First-principles data

Q: What does r²SCAN with half a core hole give for an O atom (neighbours Ga at 1.83 Å (which has 4 O), Zn at 2.00 Å (4 O), In at 2.08 Å (5 O)) in InGaZnO4 in a low-density amorphous state at 4.75 g/cm³ (defect-free, quenched sample 1, 1 eV broadening, energy scale calibrated to ZnO's measured peak) (remark: such values missed their lab check; a learned potential made the glass)?
A: The leading-edge position of the O K-edge XAS at σ_abs = 0.25 Mb is 531.14 eV, the centroid energy of the O K-edge absorption spectrum between 528 and 548 eV is 538.96 eV, the position of the 1st of 3 absorption peaks at the O K edge is 535.9 eV, the O K-edge NEXAFS peak energy (2nd peak out of 3) is 540.5 eV and the photon energy at the 3rd of 3 O K-edge absorption maxima is 546.2 eV.